Computed values

r2SCAN meta-GGA predicts that Al₃Cu₂NiTi₂Sc (space group Amm2) has a C_abs/V of a small sphere in water (400–700 nm) of 16 μm²/μm³ and a C_abs/V of a small sphere in water (700–1350 nm) of 5.3 μm²/μm³.

r²SCAN+rVV10 gives Bi₃InLa (space group P2₁/m) an ε2 at 3 eV excluding the intraband (Drude) term of 17 and an ε2 at 5 eV excluding the intraband (Drude) term of 5.2.

r2SCAN meta-GGA gives Y2Mg3Zn2 (space group C2/m) a plasma energy of 3.93 eV, a root mean square (RMS) electron velocity on the Fermi surface of 4.28 ×10⁵ m/s, a ρ·λ of 14.9 ×10⁻¹⁶ Ω m², a plasma frequency along the direction where it is lowest of 3.30 eV, a largest principal plasma frequency of 4.69 eV and a ρ × λ (best axis) of 10.9 ×10⁻¹⁶ Ω m².

r²SCAN+rVV10 predicts that Tb₂CeCs₂Se₆ (space group C2/m) has a shortest Ce–Se bond length of 2.86 Å, a shortest Tb–Se bond length of 2.88 Å and a shortest Cs–Se bond length of 3.60 Å.

r²SCAN shifted to the HSE06 gap predicts that Zn2NBr (space group Pnma) has a static refractive index n(0) of 2.13, an ε_inf of 4.53, an index of refraction n for 589 nm light of 2.20, a birefringence Δn at long wavelengths of 0.048, a birefringence at 589 nm of 0.048 and an Abbe no. of 22.

r2SCAN meta-GGA predicts that GaCu₂Sc₃ (space group P4/mmm) has an average QTAIM atomic volume of Sc of 11.7 Å^3, an average QTAIM atomic volume of Cu of 22.5 Å^3 and an average QTAIM atomic volume of Ga of 25.0 Å^3.

r2SCAN meta-GGA gives RuV₃Ta₂ (space group R3̄m) an ε2 at 3 eV excluding the intraband (Drude) term of 21 and an ε2 at 5 eV excluding the intraband (Drude) term of 16.

r²SCAN+rVV10 predicts that AgAuGa2Te4 (space group I-4) has an average QTAIM atomic volume of Ag of 24.7 Å^3, an average QTAIM atomic volume of Au of 29.1 Å^3, an average QTAIM atomic volume of Ga of 18.3 Å^3 and an average QTAIM atomic volume of Te of 37.0 Å^3.

r²SCAN+rVV10 gives Li2CuPuCl8 (space group P-1) a size of the spin moment per copper atom with spin-orbit interaction included of 0.58 Bohr magnetons and a size of the spin moment per plutonium atom with spin-orbit interaction included of 3.66 Bohr magnetons.

r2SCAN meta-GGA predicts that Zr₃Am₄O₁₂ (space group P1̄) has an effective hole mass 8° away from the [011̄] direction of 11 m_e and a hole mass 22° off the bc-plane normal of 32 m_e.

r2SCAN meta-GGA gives CrK₂H₅ (space group P4/mmm) a hole effective mass mh* in the (001) plane of 37 m_e and a mh* (∥ c) of 44 m_e.

r2SCAN meta-GGA gives Ga₃Ag₂Ca (space group C2/m) an average QTAIM charge of Ca of 1.39 e, an average QTAIM charge of Ag of -0.53 e and an average QTAIM charge of Ga of -0.11 e.

r2SCAN meta-GGA predicts that Pb₃CuY₅ (space group P6₃/mcm) has a formation energy per atom of -0.7 eV atom⁻¹.

r2SCAN meta-GGA predicts that SnNi₄Hf (space group F4̄3m) has a density of states at the Fermi level with spin-orbit coupling of 0.66 per eV per atom.

r²SCAN+rVV10 gives C12H9ClFNO3 (space group P-1) a 45 component of the elastic stiffness tensor in Voigt notation of 1.8 GPa, a 46 component of the elastic stiffness tensor in Voigt notation of 0.1 GPa and a 56 component of the elastic stiffness tensor in Voigt notation of -0.3 GPa.

r²SCAN+rVV10 gives Mg₃CeCs₂Cl₁₂ (space group R3̄m) a shortest Mg–Cl bond length of 2.43 Å, a shortest Ce–Cl bond length of 2.63 Å and a shortest Cs–Cl bond length of 3.61 Å.